With r2SCAN, we obtain for Mg2Pt5Si3 in Cmc2_1, No. 36 a 5d-projected local density of states at the Fermi level per eV per platinum atom of 0.18 and a 3p-projected local density of states at the Fermi level per eV per silicon atom of 0.31.
With r2SCAN, we obtain for Zr4VNi4P4 in I4/m, No. 87 a principal EFG component V_zz at the Zr site of -3.01 ×10²¹ V/m², an electric field gradient asymmetry η at the zirconium nucleus of 0.58, a modulus of the zirconium nuclear quadrupole coupling e²Qq/h of 12.8 MHz, a frequency of the uppermost Zr NQR line of 3.63 MHz, a principal EFG component V_zz at the V site of -2.02 ×10²¹ V/m² and an electric field gradient asymmetry η at the vanadium nucleus of 0.00.
Calculations on CaU(PO4)2 in Pnma, No. 62 with r²SCAN+U yield an absolute local spin moment on U including SOC of 1.60 Bohr magnetons and a total spin magnetic moment with spin-orbit coupling of 1.88 μB per formula unit.
Calculations on TeSO5 in P-1, No. 2 with r²SCAN+rVV10 yield an effective mass of holes at an angle of 18° to [1−1−1] of 5.4 mₑ, an effective mass of holes at an angle of 8° to [110] of 11 mₑ and an effective mass of holes at an angle of 13° to [01−1] of 14 mₑ.
With r2SCAN, we obtain for Ag3Bi2SnSe6 in C2/m, No. 12 a principal EFG component V_zz at the Bi site of 1.61 ×10²¹ V/m², an electric field gradient asymmetry η at the bismuth nucleus of 0.72, a modulus of the bismuth nuclear quadrupole coupling e²Qq/h of 16.4 MHz, a frequency of the uppermost Bi NQR line of 2.62 MHz, a principal EFG component V_zz at the Sn site of -0.55 ×10²¹ V/m² and an electric field gradient asymmetry η at the tin nucleus of 0.88.
Calculations on MgRh3(SO4)6 in R3 with HSE06 yield a calculated E_g of 0.62 eV.
Calculations on V4ZnGaN2 in P-6m2, No. 187 with r2SCAN yield a 3d-projected local density of states at the Fermi level per eV per vanadium atom of 0.89, a 3d-projected local density of states at the Fermi level per eV per zinc atom of 0.012, a 4s-projected local density of states at the Fermi level per eV per gallium atom of 0.009, a 4p-projected local density of states at the Fermi level per eV per gallium atom of 0.092 and a 2p-projected local density of states at the Fermi level per eV per nitrogen atom of 0.065.
Calculations on Zr5TaN6 in C2/m, No. 12 with r2SCAN yield a formation enthalpy of -1.78 eV atom⁻¹.
Calculations on AgCuZnGeTe4 in I-4, No. 82 with r²SCAN+rVV10 yield a mean Bader effective charge Q_B of Ag of 0.09 e, a mean Bader effective charge Q_B of Cu of 0.21 e, a mean Bader effective charge Q_B of Zn of 0.58 e, a mean Bader effective charge Q_B of Ge of 0.45 e and a mean Bader effective charge Q_B of Te of -0.33 e.
Calculations on LaTi2Co2 in I4/mmm, No. 139 with r2SCAN yield an ε_2^inter(3 eV) of 18 and an ε_2^inter(5 eV) of 9.6.
Calculations on La2Cu2As3O in P21/m with r2SCAN yield a per-atom electron population of the occupied As(4s) states of 1.6, a normalized first moment of the occupied As 4s projected density of states about E_F of -10.84 eV, a per-atom electron population of the occupied As(4p) states of 3.7, a normalized first moment of the occupied As 4p projected density of states about E_F of -2.89 eV, a per-atom electron population of the occupied O(2p) states of 4.7 and a normalized first moment of the occupied O 2p projected density of states about E_F of -3.49 eV.
Calculations on C11H11BrO2S in Cc, No. 9 with r²SCAN+rVV10 yield an effective hole mass parallel to b of 2.5 mₑ and an effective mass of holes at an angle of 7° to [101] of 16 mₑ.